DFT results

[r²SCAN] monoclinic SiO2 (P21/c, #14), +1.5% biaxial strain in the (100) plane: low-frequency dielectric constant = 3.8 [experiment: unstrained SiO2 (amorphous, fused quartz): static permittivity = 3.9 (at 1 MHz)]
[r²SCAN] tetragonal MgCdPbZnSe4 (I-4, #82), +1% uniaxial strain along [110]: low-frequency dielectric constant = 10.4
[r²SCAN] monoclinic La4Ga4O4Se3S5 (Pm, #6): low-frequency dielectric constant = 22.2
[PBEsol] tetragonal Cu2GaBTe4 (I-4, #82), -0.5% uniaxial strain along [100] (remark: doubtful): low-frequency dielectric constant = 14.4
[r2SCAN+D3(BJ)-ATM] tetragonal CsN3 (I4/mcm, #140): low-frequency dielectric constant = 5.5
[PBEsol] monoclinic Sr2SiO4 (P21/m, #11), at 4 GPa: low-frequency dielectric constant = 15.2
[PBEsol] BeZn2S3 (Imm2): low-frequency dielectric constant = 8.6
[PBEsol] orthorhombic B5PAs2Sb2 (Imm2, #44) (remark: doubtful): low-frequency dielectric constant = 11.1
[r²SCAN] InS (Pnnm), +1% biaxial strain in the (100) plane: low-frequency dielectric constant = 14.3
[PBEsol] monoclinic TiSiO4 (P2/c, #13): low-frequency dielectric constant = 32.3 [experiment: Ti0.5Si0.5O2 (alloy): static permittivity = 23 (sol-gel film calcined at 600 C, 0.5 kHz to 13 MHz, approximate)]
[r2SCAN+D4] monoclinic CuAgB2S2Se2 (C2, #5): low-frequency dielectric constant = 9.8
[PBEsol] CaFI (P4/nmm): low-frequency dielectric constant = 8.5
[PBEsol] orthorhombic Be4SO3 (Amm2, #38), +2% biaxial strain in the (001) plane: low-frequency dielectric constant = 9.5
[PBEsol] tetragonal BiGaO2S (P4mm, #99): low-frequency dielectric constant = 26.6
[PBEsol] tetragonal NaHgSbSe4 (I-4, #82), on the lattice of NaHgSbS4 (remark: doubtful): low-frequency dielectric constant = 13.5
[r²SCAN] trigonal KCdSbCl6 (P312, #149), -1% biaxial strain in the (0001) plane: low-frequency dielectric constant = 11.8
[r²SCAN] triclinic In2GaAuO6 (P-1, #2): low-frequency dielectric constant = 16.6
[PBEsol] cubic CaAgRhH6 (F-43m, #216): low-frequency dielectric constant = 10.9
[PBEsol] tetragonal LaYV2O8 (I-4, #82): low-frequency dielectric constant = 17.8
[r2SCAN+D3(BJ)] monoclinic Ba2SrCaO4 (P2/m, #10): low-frequency dielectric constant = 34.3
[PBEsol] Zn2Hf2SO5 (P1): low-frequency dielectric constant = 26.5
[PBEsol] Cd2Zn3S2Se3 (Imm2), +1.5% biaxial strain in the (001) plane (remark: doubtful): low-frequency dielectric constant = 10.6
[PBEsol] rhombohedral Ga2AlBP4 (R3m, #160) (remark: doubtful): low-frequency dielectric constant = 11.8
[PBEsol] cubic BaSnF6 (Fm-3m, #225): low-frequency dielectric constant = 4.9
[r²SCAN] tetragonal Rb2AsOF5 (I4mm, #107), +1% biaxial strain in the (110) plane: low-frequency dielectric constant = 5.0
[PBEsol] tetragonal Mg2CdZnS4 (I-42m, #121): low-frequency dielectric constant = 7.9
[PBEsol] MgZnCd3Te5 (P1) (remark: doubtful): low-frequency dielectric constant = 10.8
[PBEsol] trigonal BaPbWO6 (P312, #149): low-frequency dielectric constant = 26.4
[PBEsol] NaZnAsO4 (I-4), -1% uniaxial strain along [100]: low-frequency dielectric constant = 6.8
[PBEsol] trigonal Ba3Hf2SnO9 (P-3m1, #164) (remark: doubtful: two programs disagree under PBEsol): low-frequency dielectric constant = 31.4
[r²SCAN] rhombohedral K3AuS2 (R-3c, #167): low-frequency dielectric constant = 6.2
[PBEsol] triclinic SrCu2SiS3Se (P1, #1), +1.6% biaxial strain in the (001) plane, other dimensions held: low-frequency dielectric constant = 12.8